{"compound": "initially bare α-Al2O3(0001), after adsorbing 2.9 HF per nm²", "system": "1.37 nm² cell", "method": "HSE06//r2SCAN+rVV10", "highest occupied level of the slab's upper half (relative to vacuum) [eV]": -9.18, "lowest unoccupied level of the slab's upper half (relative to vacuum) [eV]": -2.61}
{"compound": "Ge(100)-(2×1):H (one H per dimer atom) with 1.6 O per nm² adsorbed", "system": "lateral cell area of 1.28 nm²", "method": "HSE06//r2SCAN+rVV10", "remark": "a rebuilt layer, which a real surface needn't reach; r2SCAN+rVV10 missed its lab check on level shifts", "highest occupied level of the slab's upper half (relative to vacuum) [eV]": -5.14, "lowest unoccupied level of the slab's upper half (relative to vacuum) [eV]": -3.27}
{"compound": "HBr/GeO2(110) (rutile, 1.9 molecules nm⁻² adsorbed on the clean surface)", "system": "lateral cell area of 1.07 nm²", "method": "r2SCAN+rVV10", "remark": "sensitive to the slab's thickness", "highest occupied level of the slab's upper half (relative to vacuum) [eV]": -7.91, "lowest unoccupied level of the slab's upper half (relative to vacuum) [eV]": -5.10}
{"compound": "clean p(2×2)-reconstructed Si(100) surface with asymmetric (buckled) dimers after uptake of 13.5 I atoms/nm²", "system": "lateral cell area of 1.18 nm²", "method": "r2SCAN+rVV10", "remark": "a rebuilt layer, which a real surface needn't reach; this method missed its lab check on level shifts", "highest occupied level of the slab's upper half (relative to vacuum) [eV]": -5.50, "lowest unoccupied level of the slab's upper half (relative to vacuum) [eV]": -4.70}
{"compound": "bare m-ZrO2(001) + 11.2 HCl(ads)/nm² in a rearranged geometry", "system": "lateral cell area of 1.07 nm²", "method": "r2SCAN+rVV10", "remark": "a rebuilt layer, which a real surface needn't reach", "highest occupied level of the slab's upper half (relative to vacuum) [eV]": -8.28, "lowest unoccupied level of the slab's upper half (relative to vacuum) [eV]": -4.67}
{"compound": "initially bare GaN(10-10), after adsorbing 6.1 F per nm²", "system": "0.99 nm² cell", "method": "r2SCAN+rVV10", "remark": "a rebuilt layer, which a real surface needn't reach", "highest occupied level of the slab's upper half (relative to vacuum) [eV]": -6.42, "lowest unoccupied level of the slab's upper half (relative to vacuum) [eV]": -4.11}
{"compound": "HF-dosed β-Si3N4(0001) with 6.0 nm⁻² OH and 6.0 nm⁻² NH, at HF coverage 1.3 nm⁻²", "system": "lateral cell area of 1.50 nm²", "method": "HSE06//r2SCAN+rVV10", "remark": "a rebuilt layer, which a real surface needn't reach; the starting surface has a lower form", "highest occupied level of the slab's upper half (relative to vacuum) [eV]": -6.27, "lowest unoccupied level of the slab's upper half (relative to vacuum) [eV]": -0.97}
{"compound": "initially bare rutile TiO2(110), after replacing 5.2 O per nm² by S", "system": "1.15 nm² cell", "method": "r2SCAN+rVV10", "remark": "sensitive to the slab's thickness", "highest occupied level of the slab's upper half (relative to vacuum) [eV]": -6.97, "lowest unoccupied level of the slab's upper half (relative to vacuum) [eV]": -5.61}
{"compound": "initially bare hexagonal La2O3(0001) after adsorption of 5.8 HF per nm²", "system": "lateral cell area of 1.20 nm²", "method": "r2SCAN+rVV10", "remark": "a rebuilt layer, which a real surface needn't reach", "highest occupied level of the slab's upper half (relative to vacuum) [eV]": -4.57, "lowest unoccupied level of the slab's upper half (relative to vacuum) [eV]": -0.84}
{"compound": "initially bare tetragonal SrTiO3(001), TiO2-ended, after replacing 14.9 O per nm² by S", "system": "lateral cell area of 1.21 nm²", "method": "HSE06//r2SCAN+rVV10", "remark": "a rebuilt layer, which a real surface needn't reach", "highest occupied level of the slab's upper half (relative to vacuum) [eV]": -7.20, "lowest unoccupied level of the slab's upper half (relative to vacuum) [eV]": -4.64}
{"compound": "HCl/α-MoO3(010) adsorption system (7.0 molecules nm⁻², initially clean surface)", "system": "lateral cell area of 1.29 nm²", "method": "r2SCAN+rVV10", "remark": "a rebuilt layer, which a real surface needn't reach; the slab may be too thin", "highest occupied level of the slab's upper half (relative to vacuum) [eV]": -8.14, "lowest unoccupied level of the slab's upper half (relative to vacuum) [eV]": -6.25}
{"compound": "Si0.5Ge0.5(100)-(2×1), each dimer atom carrying one H, after 3.3 HCl per nm² have adsorbed", "system": "lateral cell area of 1.23 nm²", "method": "HSE06//r2SCAN+rVV10", "remark": "a rebuilt layer, which a real surface needn't reach; one random arrangement of the alloy; r2SCAN+rVV10 missed its lab check on level shifts", "highest occupied level of the slab's upper half (relative to vacuum) [eV]": -5.75, "lowest unoccupied level of the slab's upper half (relative to vacuum) [eV]": -3.73}
{"compound": "initially clean InP(110) after adsorption of 16.3 Br atoms per nm²", "system": "lateral cell area of 1.47 nm²", "method": "HSE06//r2SCAN+rVV10", "remark": "a lower structure may exist; a rebuilt layer, which a real surface needn't reach; r2SCAN+rVV10 missed its lab check on level shifts", "highest occupied level of the slab's upper half (relative to vacuum) [eV]": -6.80, "lowest unoccupied level of the slab's upper half (relative to vacuum) [eV]": -5.22}
{"compound": "initially bare 4H-SiC(11-20) after adsorption of 14.9 S per nm²", "system": "lateral cell area of 1.07 nm²", "method": "r2SCAN+rVV10", "remark": "a rebuilt layer, which a real surface needn't reach; this method missed its lab check on level shifts", "highest occupied level of the slab's upper half (relative to vacuum) [eV]": -5.67, "lowest unoccupied level of the slab's upper half (relative to vacuum) [eV]": -5.00}